Computed values

titanium at a Σ3 (112)[1-10] symmetrical tilt grain boundary in face-centered cubic aluminum, solute in place of Al, solute density per area 1.28 nm⁻²
functional: DFT-r2SCAN
remark: the solute changed the boundary's structure
shortest Ti-Al distance: 2.72 Å
expansion normal to the boundary, relative to the clean one: -0.17 Å